Calculated properties

[optB88-vdW] Ge3Sb2Se2Te4 in Cm, neutral Ge vacancy (site 1 of 3), 33-atom cell, from the pure elements (remark: doubtful: it includes the strain energy of another functional's geometry): energy of formation = 0.54 eV
[DFT (r2SCAN)] Al4 Au1 Ca1 Ge2 in R-3m, neutral germanium-site vacancy, cell size N_atoms = 32: average outward displacement of the defect's nearest neighbors = -0.056 Å, largest atomic shift in the host crystal = 0.265 Å
[PBEsol+DMFT] Br6 Li2 Ru1 in P-31m: largest screened d-shell local moment in the paramagnetic phase = 1.745 μB, largest equal-time local magnetic moment of any d shell = 2.142 μB
[DFT (r2SCAN)] BaHfV2O8 in P-3m1: ΔEf = -3.10 eV atom⁻¹
[DFT (r2SCAN)] Ge1 N1 Ti3 in Cmcm, neutral nitrogen-site vacancy, cell size N_atoms = 30: average outward displacement of the defect's nearest neighbors = 0.046 Å, largest atomic shift in the host crystal = 0.128 Å
[DFT (r2SCAN)] (100)-oriented Cu2 Sc2 Sn1 surface in Cmmm, 8.3 Å slab: workfunction = 4.21 eV
[DFT-PBEsol] HfPd8Al2 in Immm, neutral Pd vacancy (next to 2 Al, 2 Hf and 8 Pd), 33-atom cell, from the pure elements: energy of formation = 1.53 eV
[hybrid DFT (HSE06)] YAlO2S in P4mm: lattice constant a = 3.643 Å, length of lattice vector c = 5.468 Å
[MACE-MPA-0 (machine-learned potential)] Sc8 Se1 Te11 in C2: Voigt–Reuss–Hill shear modulus = 23.31 GPa, polycrystalline Young's modulus (Hill) = 55.67 GPa, maximum phonon frequency at Γ (simulation cell) = 235.9 cm^-1, energy of mixing ΔE_mix (reference states: Sc2Te3 and Sc2Se3, both in space group Fddd) = 4.239 meV atom⁻¹, Poisson's ratio (Hill) = 0.194, longitudinal acoustic velocity (polycrystalline average) = 3.482 km/s
[SevenNet-0+D3(BJ) (machine-learned potential)] Al4 Ga1 In1 Se6 in Cm: volume = 25.0 Å3/atom
[DFT (r2SCAN)] Au2 Cu1 In1 in I-4m2: density of states N(E) averaged over approximately EF ± 0.4 eV = 0.279 states/eV per atom
[hybrid DFT (HSE06)] Fe4PdNi7 in Cmmm: theoretical band gap = 0.00 eV